| formula | symmetry | case | method | remark | result |
|---|---|---|---|---|---|
| monoclinic hafnium oxide(110) surface | - | film thickness 10.8 Å | r²SCAN | - | surface energy σ 1.6 J/m2 |
| Y4Ga2O | I4/mmm | (100) surface, 6.7 Å film | BEEF-vdW | - | electron work function 3.0 eV |
| SrPt3Si2 | P6/mmm | - | HSE06 | - | D(E) averaged from about 0.4 eV below to about 0.4 eV above EF 0.415 states/eV per atom |
| Sr2HfPbO6 | P2_1/c | - | AM05 | - | theoretical maximum bandgap in the neighbourhood of the Fermi energy 2.353 eV; theoretical energy separation between the highest filled and lowest empty states 2.353 eV |
| WRuNiSi3(11-20) surface | R3m | film thickness 7.8 Å | HSE06 | - | theoretical band-gap energy 0.0 eV |
| Pd7In | - | (100)-oriented film, thickness ~8 Å, Mg replacing the outermost In atoms | HSE06 | - | D(E) averaged from about 0.2 eV below to about 0.2 eV above EF 0.691 states/eV per atom |
| MoPt3Cu2 | P4/mmm | - | SevenNet-0 (machine-learned potential) | - | E_f -0.3 eV per atom |
| Co2Al2Ge | P-3m1 | neutral aluminum-on-germanium antisite, pure-element reservoirs, 30-atom supercell | PET-OMat-S (machine-learned potential) | - | E_form -0.2 eV |
| InAl3PAs3(11-20) surface | P3m1 | film thickness 8.1 Å | N12 | - | electron affinity χ 3.4 eV |
| Sc4GeSe3 | I4/mmm | neutral vacant germanium site, periodic cell with 32 atoms | PBEsol | - | D(E) averaged from about 0.4 eV below to about 0.4 eV above EF 0.503 states/eV per atom |
| ThCrS3 | Pnma | (100) surface, 7.1 Å film | HSE06 | not the ground state | electron affinity χ 3.2 eV |
| Sr4LiHgPd8Sb6 | I-42m | - | r²SCAN | - | mass per unit volume 7.791 g/cm^3; average nearest-neighbor distance 2.808 Å; a 6.548 Å; lattice parameter c 21.27 Å; average nearest-neighbor distance around Li (CN = 4) 2.616 Å; average nearest-neighbor distance around Hg (CN = 4) 2.737 Å |
| barium yttrium oxide | Fd-3m | neutral yttrium self-interstitial, periodic cell with 28 atoms | r²SCAN+D3(BJ) | - | maximum atom-resolved spin moment 0.084 μB |
| Mn2Fe4CoNi2Pd3 | Pmm2 | - | HSE03 | - | magnetic moment 2.1 μB per atom |
| WMoSeTe3 | Pmn2_1 | - | LDA | - | mh* (harmonic average over directions) 1.487 mₑ |
| ZrV3Mo2N6 | P3m1 | - | revTPSS | doubtful: it includes the strain energy of another functional's geometry | E_f -0.9 eV per atom |
| In5Cl3I2 | C2/m | - | WC | - | theoretical band-gap energy 1.3 eV |
| TaNbInC(11-20) surface | P-6m2 | film thickness 4.7 Å | HSE06 | - | D(E) averaged from about 0.2 eV below to about 0.2 eV above EF 0.365 states/eV per atom |
| Sr2OI2 | Ibam | bromine atom occupying an iodine lattice site, substituted fraction x = 1/12 | PBEsol | - | ΔE_sub -0.5 eV |
| NbNi2Si2 | I4/mmm | - | PET-OMat-S (machine-learned potential) | without LO-TO splitting | maximum zone-center phonon frequency (no LO-TO splitting) 535 cm-1 |
| Ba5Bi2O2(001) surface | C2/m | film thickness 15.5 Å | HSE12 | - | VBM depth below vacuum 3.1 eV |
| MoSi7C8 | P3m1 | boron atom occupying a carbon lattice site (site 2 of 8), B doping level: 4.17% | PBEsol | - | a 3.094 Å; lattice parameter c 20.71 Å; average nearest-neighbor distance at the 4-coordinate dopant site 1.937 Å; ΔV_atom/V_atom 0.902 % |
| Ga5Al2P3Sb4 | Cm | Ge substituting for Sb (site 2 of 4), 1 in 12 | HSE06 | - | theoretical energy separation between the highest filled and lowest empty states 0.000 eV |
| Pt5Ni4 | - | (001)-oriented film, ~8 Å slab cut parallel to the {210} planes of the cubic parent structure | PBEsol | - | electron work function 5.0 eV |